Calculated properties

Within RPBE on rescaled r2SCAN geometries, interstitial F paired with interstitial O in intermetallic CuAl2 (space group I4/mcm, #140) (θ phase, 96-atom host supercell) (remark: not checked against measurements) is found to have a binding energy E_b in the most energetically favorable arrangement identified (positive values indicate attraction) of 0.275 eV.
Within rev-vdW-DF2 on r2SCAN+rVV10 geometries, one Cd atom on free-standing graphene with a divacancy (remark: the same calculation in r2SCAN+rVV10 missed its lab check) is found to have an E_b at the lowest-energy site, relative to the free atom (positive = bound) of 0.49 eV, a penetration transition-state energy vs. free atom of 1.19 eV, an energy change from an adatom on the pristine sheet to the most stable site of -0.35 eV and a transition-state energy for passing through the sheet, relative to an adatom on the pristine sheet of 1.33 eV.
Within r2SCAN+rVV10, single Fe atom on freestanding 1H-MoS2 monolayer with an S divacancy formed by removing the top and bottom S atoms of one column (remark: this method missed its lab check) is found to have an E_b at the lowest-energy site, relative to the free atom (positive = bound) of 3.63 eV, a penetration transition-state energy vs. free atom of -0.96 eV, a most favourable site energy per Fe atom relative to bulk Fe of 1.25 eV, an E_TS for penetration vs. bulk Fe of 3.93 eV, an energy change from an adatom on the pristine sheet to the most stable site of -1.56 eV and a transition-state energy for passing through the sheet, relative to an adatom on the pristine sheet of 1.12 eV.
The Al-O pair (Al on Rh's site and interstitial O) in Rh (space group Fm-3m) (108-site supercell, 1.76 Å apart, sharing no host neighbours, O beside 3 Rh) was studied in RPBE on rescaled r2SCAN geometries (remark: not checked against measurements; the interaction reaches far, so further shells and periodic images may matter), where its pair binding energy (positive when binding is favorable) equals 0.799 eV.
The N_i–S_Cu defect pair in Cu (space group Fm-3m, #225) (pair at 2.74 Å in a cell of 108 lattice sites, no bridging host atoms, 5 Cu in the first shell of N) was studied in PBEsol on rescaled r2SCAN geometries (remark: not checked against measurements), where its pair binding energy (positive when binding is favorable) equals -0.281 eV.
Within HSE06+rVV10 on r2SCAN+rVV10 geometries, one Na atom on a free-standing graphene monolayer with a divacancy and 4 substitutional O at its rim (remark: the same calculation in r2SCAN+rVV10 missed its lab check) is found to have an E_b at the lowest-energy site, relative to the free atom (positive = bound) of 1.71 eV, a penetration transition-state energy vs. free atom of -0.76 eV, an energy change from an adatom on the pristine sheet to the most stable site of -0.91 eV and a transition-state energy for passing through the sheet, relative to an adatom on the pristine sheet of 0.04 eV.
Within HSE06+rVV10 on r2SCAN+rVV10 geometries, single Hf atom on freestanding pristine monolayer 1T-PtSe2 (remark: the same calculation in r2SCAN+rVV10 missed its lab check) is found to have an E_b at the lowest-energy site, relative to the free atom (positive = bound) of 7.85 eV.
Within HSE06+rVV10 on r2SCAN+rVV10 geometries, single Ag adatom on a free-standing pristine 1H-MoS2 monolayer (remark: the same calculation in r2SCAN+rVV10 missed its lab check) is found to have an E_b at the lowest-energy site, relative to the free atom (positive = bound) of 0.72 eV and a penetration transition-state energy vs. free atom of 5.31 eV.
The Al_Ru–Al_Ru defect pair in Ru (space group P63/mmc, #194) (96-site cell, d_pair = 2.79 Å, site-to-site distance 2.71 Å, 4 host neighbors in common) was studied in RPBE on rescaled r2SCAN geometries (remark: the same calculation in r2SCAN missed its lab check on indium's pairs in Cu and Ag; the interaction reaches far, so further shells and periodic images may matter; may not be converged with the k-mesh), where its pair binding energy (positive when binding is favorable) equals -0.054 eV.
one Y atom on a free-standing 1H-WS2 monolayer with an S tetravacancy, two adjacent sites vacant in both the top and bottom faces was studied in RPBE on r2SCAN+rVV10 geometries (remark: the same calculation in r2SCAN+rVV10 missed its lab check; a lower state that displaces an atom of the sheet isn't counted), where its E_b at the lowest-energy site, relative to the free atom (positive = bound) equals 4.47 eV and its energy change from an adatom on the pristine sheet to the most stable site equals -3.23 eV.
single Mg atom on freestanding pristine monolayer 1T-TiS2 was studied in r2SCAN+rVV10 (remark: this method missed its lab check), where its E_b at the lowest-energy site, relative to the free atom (positive = bound) equals 2.85 eV, its penetration transition-state energy vs. free atom equals 0.19 eV, its most favourable site energy per Mg atom relative to bulk Mg equals -1.04 eV and its E_TS for penetration vs. bulk Mg equals 2.00 eV.
single Cu atom on freestanding monolayer 1H-MoSe2 with one Mo and three adjacent Se atoms removed from the upper face was studied in rev-vdW-DF2 on r2SCAN+rVV10 geometries (remark: the same calculation in r2SCAN+rVV10 missed its lab check), where its E_b at the lowest-energy site, relative to the free atom (positive = bound) equals 3.53 eV, its penetration transition-state energy vs. free atom equals -3.46 eV, its energy change from an adatom on the pristine sheet to the most stable site equals -2.30 eV and its transition-state energy for passing through the sheet, relative to an adatom on the pristine sheet equals -2.24 eV.
isolated Al atom on defective free-standing ML 1H-WS2 (one V_S, upper S sublayer) was studied in RPBE on r2SCAN+rVV10 geometries (remark: the same calculation in r2SCAN+rVV10 missed its lab check), where its E_b at the lowest-energy site, relative to the free atom (positive = bound) equals 1.73 eV, its penetration transition-state energy vs. free atom equals 3.25 eV, its energy change from an adatom on the pristine sheet to the most stable site equals -1.22 eV and its transition-state energy for passing through the sheet, relative to an adatom on the pristine sheet equals 3.75 eV.
one Mn atom on suspended single-layer h-BN with a double vacancy was studied in HSE06+rVV10 on r2SCAN+rVV10 geometries (remark: the same calculation in r2SCAN+rVV10 missed its lab check), where its E_b at the lowest-energy site, relative to the free atom (positive = bound) equals 6.74 eV, its penetration transition-state energy vs. free atom equals -6.70 eV, its energy change from an adatom on the pristine sheet to the most stable site equals -6.56 eV and its transition-state energy for passing through the sheet, relative to an adatom on the pristine sheet equals -6.52 eV.
Within r2SCAN+rVV10, one Ir atom on a free-standing 1H-MoS2 monolayer with an S tetravacancy, two adjacent sites vacant in both the top and bottom faces (remark: this method missed its lab check) is found to have an E_b at the lowest-energy site, relative to the free atom (positive = bound) of 5.92 eV, a penetration transition-state energy vs. free atom of -5.09 eV, a most favourable site energy per Ir atom relative to bulk Ir of 1.67 eV, an E_TS for penetration vs. bulk Ir of 2.49 eV, an energy change from an adatom on the pristine sheet to the most stable site of -2.72 eV and a transition-state energy for passing through the sheet, relative to an adatom on the pristine sheet of -1.89 eV.
one Ti atom on free-standing graphene with a four-atom hole (one C and its three neighbours) was studied in RPBE on r2SCAN+rVV10 geometries (remark: the same calculation in r2SCAN+rVV10 missed its lab check), where its E_b at the lowest-energy site, relative to the free atom (positive = bound) equals 4.48 eV and its energy change from an adatom on the pristine sheet to the most stable site equals -3.35 eV.
one Pb atom on free-standing monolayer 1H-MoS2 with one S vacancy in the upper face was studied in r2SCAN+rVV10 (remark: this method missed its lab check), where its E_b at the lowest-energy site, relative to the free atom (positive = bound) equals 3.39 eV, its penetration transition-state energy vs. free atom equals 4.56 eV, its most favourable site energy per Pb atom relative to bulk Pb equals -0.29 eV, its E_TS for penetration vs. bulk Pb equals 7.66 eV, its energy change from an adatom on the pristine sheet to the most stable site equals -2.27 eV and its transition-state energy for passing through the sheet, relative to an adatom on the pristine sheet equals 5.67 eV.
one nitrogen atom on suspended defect-free monolayer 1H-MoS2 was studied in HSE06-D3(BJ) on r2SCAN+rVV10 geometries (remark: barely checked against measurements; a lower state that displaces an atom of the sheet isn't counted), where its E_b (most stable site, vs. free atom, positive when bound) equals 1.04 eV and its energy relative to ½ N2 (at its deepest site) equals 3.83 eV.
Within rev-vdW-DF2 on r2SCAN+rVV10 geometries, one Ti atom on free-standing monolayer GaSe with one Se vacancy in the upper face (remark: the same calculation in r2SCAN+rVV10 missed its lab check; a lower state that displaces an atom of the sheet isn't counted) is found to have an E_b at the lowest-energy site, relative to the free atom (positive = bound) of 5.03 eV and an energy change from an adatom on the pristine sheet to the most stable site of -3.54 eV.
Within r2SCAN+rVV10, single Zr atom on freestanding 1H-MoSe2 monolayer with an Se divacancy formed by removing the top and bottom Se atoms of one column (remark: this method missed its lab check) is found to have an E_b at the lowest-energy site, relative to the free atom (positive = bound) of 6.08 eV, a penetration transition-state energy vs. free atom of -3.74 eV, a most favourable site energy per Zr atom relative to bulk Zr of -0.12 eV, an E_TS for penetration vs. bulk Zr of 2.22 eV, an energy change from an adatom on the pristine sheet to the most stable site of -3.70 eV and a transition-state energy for passing through the sheet, relative to an adatom on the pristine sheet of -1.36 eV.
one fluorine atom on free-standing single-layer hexagonal BN containing a single boron vacancy was studied in HSE06-D3(BJ) on r2SCAN+rVV10 geometries (remark: barely checked against measurements; a lower state that displaces an atom of the sheet isn't counted), where its E_b (most stable site, vs. free atom, positive when bound) equals 2.85 eV, its energy relative to ½ F2 (at its deepest site) equals -2.09 eV and its energy relative to an adatom on the pristine sheet (at its deepest site) equals -1.76 eV.
Co adatom on free-standing N-doped monovacancy graphene, with the 3 atoms around the C vacancy replaced by N was studied in r2SCAN+rVV10 (remark: this method missed its lab check), where its E_b at the lowest-energy site, relative to the free atom (positive = bound) equals 4.88 eV, its penetration transition-state energy vs. free atom equals -3.24 eV, its most favourable site energy per Co atom relative to bulk Co equals 0.01 eV, its E_TS for penetration vs. bulk Co equals 1.65 eV, its energy change from an adatom on the pristine sheet to the most stable site equals -4.06 eV and its transition-state energy for passing through the sheet, relative to an adatom on the pristine sheet equals -2.42 eV.
Within r2SCAN+rVV10, single Sc atom on freestanding 1H-WSe2 monolayer with an Se divacancy formed by removing the top and bottom Se atoms of one column (remark: this method missed its lab check) is found to have an E_b at the lowest-energy site, relative to the free atom (positive = bound) of 4.28 eV, a penetration transition-state energy vs. free atom of -1.57 eV, a most favourable site energy per Sc atom relative to bulk Sc of -0.08 eV, an E_TS for penetration vs. bulk Sc of 2.62 eV, an energy change from an adatom on the pristine sheet to the most stable site of -2.70 eV and a transition-state energy for passing through the sheet, relative to an adatom on the pristine sheet of 0.00 eV.
one In atom on free-standing monolayer h-BN with a single B vacancy was studied in HSE06+rVV10 on r2SCAN+rVV10 geometries (remark: the same calculation in r2SCAN+rVV10 missed its lab check), where its E_b at the lowest-energy site, relative to the free atom (positive = bound) equals 6.24 eV, its penetration transition-state energy vs. free atom equals -5.11 eV, its energy change from an adatom on the pristine sheet to the most stable site equals -5.94 eV and its transition-state energy for passing through the sheet, relative to an adatom on the pristine sheet equals -4.81 eV.